First-principles data

Crystal, Method, Remark, φBn [eV], φBp [eV]
Pt(100) contact on BaS(100), r2SCAN+rVV10 with HSE06 band edges, this method failed a lab check: a barrier's change between two metals on one substrate, 1.19, 1.88